Calculated properties

Q: What does HSE06 give for the Be interstitial (Beᵢ) in diamond cubic Si (Fd3̄m) (charge +1, spin 1/2, about D3d symmetry, nucleus: Si with 4 Si at 2.35 to 2.36 Å, 3.56 Å from the atom with the most spin, mean of 6 alike) (remark: the isotropic part lacks core polarization)?
A: The weakest principal silicon-29 hyperfine coupling is -26.8 MHz, the ²⁹Si hyperfine parameter A_2 (principal values ordered by magnitude) is -26.9 MHz and the ²⁹Si principal hyperfine coupling constant of largest magnitude is -32.1 MHz.

Q: What does r2SCAN ΔSCF on r2SCAN+rVV10 geometries give for a Cl atom (bonded to Si, and to Ni of the surface) of intact adsorbed SiCl2 on clean (010) face of orthorhombic NiSi (Pnma, shortest axis b) (coverage 0.89 per nm²) (remark: not checked against measurements; the thin slab distorts; the surface is metastable, as it has a lower form; at best metastable, as a reacted form is lower)?
A: The ΔBE(Cl 2p3/2) vs. Cl bonded to Si in SiCl₂(g) (adsorbate-free surface work function Φ added) is -2.18 eV, the Cl 2p3/2 BE shift, initial-state part (adsorbate-free surface WF added, reference: Cl bonded to Si in gas-phase SiCl₂) is 0.37 eV and the electronic relaxation part of the work-function-corrected chlorine 2p3/2 XPS shift vs. Cl attached to Si in SiCl₂ vapour (Φ of the adsorbate-free surface added) is -2.55 eV.

Task: estimate the rev-vdW-DF2//r2SCAN+rVV10 result for the reaction O-AlEt2* + OH → O-AlEt(OH)* + Et (ligand's substitution by a radical; following O-H* + AlEt3 → O-AlEt2* + C2H6; the grafted Al is bonded to one O and one OH of the surface) on hydroxylated α-Al2O3(0001), with 15.3 bridging OH per nm² (1.37 nm² cell) (remark: not checked against measurements).
Answer: reaction energy ΔE, separated reactants → separated products -2.59 eV

Task: estimate the ωB97M-V/SMD//B3LYP-D4 result for Si–N bond cleavage by aqueous HF₂⁻ in the silicon nitride cluster model SiF₃-N(SiH₃)₂ (2 further explicit waters, etchant at 1 mol/L, an alternative to the lowest path found, associative path) (remark: this method missed its lab check; ωB97M-V's Si-N barriers are far below those from measured etch rates).
Answer: ΔG‡ at 25 °C (maximum rise in G from the reactants or any prior minimum) 39.2 kJ mol⁻¹

Q: What does r2SCAN+rVV10 give for a free-standing (001) slab of polar orthorhombic (Pca21) HfO₂ with 6 cation layers (polar axis c, 1×2 cell, with 2 × (OH⁻ added on the positive face and H⁺ added on the negative face), doped with 1 Nb for Hf and 1 N for O per 52 Å² cell, dopants in the outermost cation layer at the polarization's negative face) (remark: not checked against measurements; sensitive to the arrangement of H)?
A: The Δ[E_vac(+P face) − E_vac(−P face)] on doping is -1.11 eV.

Q: What does HSE06 ΔSCF on r2SCAN+rVV10 geometries give for a surface Al atom (bonded to 3 N, and to Cl of the adsorbate; 1.7 Å below the adsorbate-free surface's top heavy atom; one of 2 alike) beside intact adsorbed ZrCl4 on AlN(0001) with 75% F coverage relative to the top-layer Al sites (coverage 1.00 per nm²) (remark: its lab check passed, but had no case like this; the slab has an unscreened polarization field; the slab's own field lowers the top's lines by roughly 0.55 eV against the substrate's; its calibration, in a metal, may not carry over; a bond of the surface opens)?
A: The Al 2p3/2 core ionization energy (relative to the vacuum level of the surface with no adsorbate, calibrated using one experimental peak) is 80.37 eV.

Q: What does PBEsol on r2SCAN geometries give for Ga_Mo in a-MoN (mean over sites) (remark: not checked against measurements; a learned potential made the glass; other atoms move most in some hops; only 2 sites gave a value; sites were chosen for an easy hop of the host's atom)?
A: The jump barrier into an adjacent molybdenum vacancy is 0.64 eV.

Q: What does LAK on r2SCAN geometries give for a Ga atom (bonded to 5 O; 3.24 Å from the defect) at interstitial H (charge +1; as a hydroxyl; nearest metals Ga at 2.4 Å, Ga at 2.5 Å, Ga at 2.5 Å, Ga at 2.6 Å and Ga at 3.0 Å) in amorphous Ga2O3 (remark: such values missed their lab check; a learned potential made the glass)?
A: The ⁷¹Ga quadrupolar coupling constant C_Q is 15.9 MHz.